{"compound": "RbAlSiO4", "space_group": "P63", "method": "HSE06@PBE", "computed band gap [eV]": 6.23}
{"compound": "Na3SbAs2Br2", "space_group": "Fmm2", "method": "PBEsol", "energy of formation [eV per atom]": -0.60}
{"compound": "Ag2PtF6", "space_group": "P-3m1", "method": "r2SCAN", "remark": "doubtful: the cell is unstable against strain in DFT", "elastic constant C11 [GPa]": 95.83, "elastic constant C12 [GPa]": 55.00, "elastic constant C13 [GPa]": 48.00, "elastic constant C33 [GPa]": 69.45, "elastic constant C44 [GPa]": -0.32}
{"compound": "Mn2FeNi9", "space_group": "Cmmm", "system": "+1% biaxial strain in the (001) plane", "method": "PBEsol", "longest distance from Ni to its first shell of neighbours [Å]": 2.521, "strain normal to the (001) plane [%]": -1.141}
{"compound": "WSe2", "system": "sheet, on the lattice of WS2", "method": "HSE03", "electron affinity [eV]": 3.44}
{"compound": "ScRu2", "space_group": "P63/mmc", "method": "PBEsol", "volume [Å³ per atom]": 15.8}
{"compound": "Th₂Sb₂SeS", "space_group": "P2₁/m", "system": "under 3 GPa", "method": "SCAN", "density of states within about 0.4 eV of the Fermi level [states/eV per atom]": 0.496}
{"compound": "ordered SnS₀.₅Se₀.₅", "system": "nanosheet, with the lattice vectors of Ge₂SSe", "method": "HSE06@PBE", "computed band gap [eV]": 1.51}
{"compound": "K₅NBr₂", "space_group": "P4/mmm", "method": "SevenNet-0 (machine-learned potential)", "energy of formation [eV per atom]": -0.69}
{"compound": "ordered Ge₀.₂₅Si₀.₇₅C", "space_group": "Pmm2", "system": "(001) plane strained biaxially by -2%", "method": "r2SCAN+rVV10", "volume [Å³ per atom]": 10.9}
{"compound": "Mo₄SSe₃Te₄", "space_group": "P3m1", "method": "PET-OMat-S+D3(BJ) (machine-learned potential)", "remark": "without LO-TO splitting", "top optical phonon [cm⁻¹]": 417}
{"compound": "SbB₂N₃", "space_group": "Cm", "method": "PBE", "mean electron mass [electron masses]": 0.65}
{"compound": "Fe₄TaSc", "space_group": "P6̄m2", "system": "FM", "method": "PBEsol", "energy of formation [eV per atom]": -0.25}
{"compound": "VMnRbF₆", "space_group": "Imma", "method": "r2SCAN", "largest spin moment on one atom [μB]": 4.600}
{"compound": "NbSeI₂", "system": "nanosheet, +2.4% in-plane biaxial strain", "method": "r2SCAN", "electron affinity [eV]": 4.42}
{"compound": "B2 MoTa", "system": "shear strain of +1.8% between the [001] and [110] directions", "method": "PBE", "density of states within about 0.2 eV of the Fermi level [states/eV per atom]": 0.624, "mean Fermi velocity [10⁵ m/s]": 7.575, "energy relative to the unstrained cell [meV/atom]": 0.701, "shear stress [GPa]": 0.958}
{"compound": "SnSi3", "space_group": "Fmm2", "system": "+1.5% biaxial strain in the (010) plane, other dimensions held", "method": "PBE", "remark": "without LO-TO splitting", "top optical phonon [cm⁻¹]": 449}
{"compound": "CrNbCN", "space_group": "P3m1", "method": "MACE-MPA-0 (machine-learned potential)", "energy of formation [eV per atom]": -0.36}
{"compound": "ZrHfCs₂Br₆", "space_group": "P3̄m1", "method": "PET-OMat-S (machine-learned potential)", "elastic constant C44 [GPa]": 8.07, "Poisson's ratio (Hill average)": 0.267, "longitudinal speed of sound in a polycrystal [km/s]": 2.292, "transverse speed of sound in a polycrystal [km/s]": 1.292, "elastic Debye temperature [K]": 130.9}
{"compound": "AlIn₂Sc₃N₆", "space_group": "C2/m", "method": "PBEsol", "mean electron mass [electron masses]": 0.53}
{"compound": "AgInO", "space_group": "P4̄2m", "method": "r2SCAN", "remark": "doubtful: it includes the strain energy of another functional's geometry", "energy of formation [eV per atom]": -0.29}
{"compound": "ordered In₀.₅Ga₀.₅As", "space_group": "P3m1", "system": "(0001) plane strained biaxially by -1%", "method": "PET-OMat-S (machine-learned potential)", "lowest optical phonon at the zone centre (negative if imaginary) [cm⁻¹]": 44.09}
{"compound": "VSnS4", "space_group": "C2/m", "system": "+2.4% uniaxial strain along [001], other dimensions held", "method": "PBE+D3(BJ)", "density of states within about 0.2 eV of the Fermi level [states/eV per atom]": 0.462, "spin polarisation near the Fermi level [%]": 53.83, "largest spin moment on one atom [μB]": 0.746, "energy relative to the unstrained cell [meV/atom]": 4.609, "uniaxial stress, positive in tension [GPa]": 3.281}
{"compound": "RhRu", "space_group": "R3̄m", "system": "under biaxial strain of -2.25% in the (112̄0) plane, other dimensions fixed", "method": "PET-OMat-S (machine-learned potential)", "energy relative to the unstrained cell [meV/atom]": 31.60, "mean in-plane stress, positive in tension [GPa]": -17.23}